Computed values

We ran r²SCAN+rVV10 on a single adatom of Ru on Co(0001) with one quarter of its top-layer sites taken by Ir (remark: this method missed its lab check on metal adatoms; the added element's arrangement is assumed) and found that its E_b of the adatom relative to the free atom (negative = bound) is -4.905 eV.